At the HSE06 level, PbRuTeO6 (P312, No. 149) (at p = 2.5 GPa) shows a change in volume of -2.501 %. According to HSE06, tellurium (R-3, No. 148) (at p = 0.5 GPa) has a change in volume of -6.679 %. According to r²SCAN, Al2B3N5 (R3m, No. 160) (at p = 20 GPa) has a change in volume of -6.118 %. At the HSE06 level, Sr2Ag2PAs (P-6m2) (at 4 GPa) shows a change in volume of -6.427 %. At the HSE06 level, stannite Cu2CdSnS4 (I-42m) (at 3 GPa) shows a change in volume of -4.011 %. According to r²SCAN, the magnesium tin telluride MgSnTe2 (R-3m, No. 166) (at p = 1 GPa) has a change in volume of -2.035 %. At the r²SCAN level, GaAl2Sb3 (P3m1) (at 4 GPa) shows a change in volume of -6.102 %. At the PBEsol level, CuBOSe (Cc, No. 9) (at p = 1.5 GPa) shows a change in volume of -2.279 %.